We ran DFT-r2SCAN on CaMg₆Ag₆ [Immm] and found that its V/N is 20 Å³ per atom.
When C₁₆H₁₆ClN₃O₄ [P1̄] is calculated with r2SCAN+rVV10 shifted to the HSE06 gap, the photon energy hν at the 1 per micron onset of direct absorption is 4.38 eV, the calculated blueshift of the absorption onset from the bandgap is 0.02 eV, the photon energy hν at the 10 per micron onset of direct absorption is 5.07 eV, the direct-transition absorption coefficient α(589 nm) is 0.00 per μm and the ideal solar conversion efficiency of a 0.5 micron thick PV cell without phonon-assisted absorption is 0.0 %.
We ran r2SCAN+rVV10 shifted to the HSE06 gap on AgCdInS₃ [Cm] and found that its long-wavelength refractive index is 2.44, its high-frequency dielectric constant is 5.96, its n(589 nm) is 2.59, its long-wavelength birefringence is 0.029, its birefringence at 589 nm is 0.245 and its photon energy hν at the 1 per micron onset of direct absorption is 1.35 eV.
When Ba3CoScO6 [R-3c] is calculated with r2SCAN+U, the conduction-band effective mass is 5.70 mₑ.
When Na₂BeSiSe₄ [I4̄] is calculated with DFT-r2SCAN, the mh (∥ ab) is 1.0 mₑ and the c-axis hole effective mass is 0.42 mₑ.
When As2Se3 [C2/m] is calculated with r2SCAN+rVV10 shifted to the HSE06 gap, the calculated blueshift of the absorption onset from the bandgap is 0.08 eV, the photon energy hν at the 10 per micron onset of direct absorption is 1.62 eV, the direct-transition absorption coefficient α(589 nm) is 36 per μm and the ideal solar conversion efficiency of a 0.5 micron thick PV cell without phonon-assisted absorption is 29.9 %.
We ran DFT-r2SCAN on Y2Pd5Si2 [P4/mmm] and found that its closest Si–Si contact distance is 2.34 Å, its closest Pd–Si contact distance is 2.41 Å, its closest Y–Pd contact distance is 2.93 Å and its closest Y–Si contact distance is 3.15 Å.
When Sr₃Ca₅ [P4mm] is calculated with DFT-r2SCAN, the ρ_calc is 2.01 g cm⁻³.
We ran DFT-r2SCAN on Nb₁₄MoZn [P4/mmm] and found that its unscreened free-carrier plasma energy ħω_p is 5.41 eV, its minimum unscreened plasma energy over polarizations is 5.32 eV, its lowest bulk plasmon energy is 11.83 eV, its localized surface plasmon resonance quality factor −ε1/ε2 at 633 nm is 0.52, its solar absorptance αs (opaque) is 30 % and its visible light transmittance of a 10 nm film is 19 %.
When scheelite-type NaNdMo₂O₈ is calculated with DFT-r2SCAN, the mh (∥ ab) is 2.5 mₑ and the c-axis hole effective mass is 16 mₑ.
When La₂ScIr₄Si₃ [P4̄m2] is calculated with DFT-r2SCAN, the average interband dielectric loss factor ε″ over the 800–2500 nm band is 25.
We ran r2SCAN+rVV10 on Rb₂MgPo₂ [Ibam] and found that its c-axis electron effective mass is 0.19 mₑ, its electron effective mass along a is 0.21 mₑ and its effective mass of electrons along the crystallographic b axis is 0.21 mₑ.